Calculated properties

ordered Sn0.5Ge0.5Se0.5Te0.5 (Amm2) by PBEsol => lattice constant a 5.930 Å, cell length b 5.956 Å, c 17.92 Å, D_calc 6.265 g/cm³, ⟨d_NN⟩ 2.806 Å, average nearest-neighbor distance around Te (CN = 6) 2.995 Å
beta-Co(1 1 0) surface, 4.9 Å film by PBE (remark: doubtful: it includes the strain energy of another functional's geometry) => surface energy per unit area 3.34 J m-2; vs experimental value: Co (Fm-3m): mean surface energy 1.95 J/m² (solid at melting point)
Sc3Al (P63/mmc) by r²SCAN+rVV10 => DOS within ~0.2 eV of E_F 1.450 states/eV per atom
NbWMoReS8 (Pmm2) by GFN1-xTB (tight binding) (remark: doubtful: it relaxed to a cell whose proportions differ from the given one's by over 8%) => volume per atom 16.9 A^3/atom